First-principles data

1. bare Ru(0001) versus methylated amorphous SiO2 (a model of SiOCH), with 2.8 Si-CH3 and 1.4 OH per nm², initial uptake of bis(ethylcyclopentadienyl)ruthenium after the inhibitor butanal (100 Pa; a full layer wherever it stays), precursor at 10 Pa: transition-state theory on optB88-vdW//r2SCAN+rVV10 (no better than guessing on published processes) (remark: r2SCAN+rVV10 missed its lab check on sticking probabilities; first steps on ideal surfaces, not a film's selectivity; one patch of a glass that a learned potential made; the slab may have a lower form; this approach missed its lab check on selectivity; uptake on Ru(0001) is rough; uptake on SiOCH may be too high) log10[uptake rate on Ru(0001) / uptake rate on SiOCH] at 250 °C 4.8, log10[uptake rate on Ru(0001) / uptake rate on SiOCH] at 350 °C 3.1